## clean Rh(111), surface Rh atom (bonded to 9 Rh, and to In of the adsorbate; level with the adsorbate-free surface's top heavy atom; one of 3 alike) beside reacted InMe3 (split into CH3In (on Rh) and 2 × CH3 (on Rh)), coverage 1.01 per nm²
r²SCAN+rVV10 results
remark: other products may be lower
shortest bond length Rh-Rh: 2.62 Å
longest bond length Rh-Rh: 2.75 Å
bond length Rh-In (to the adsorbate): 2.64 Å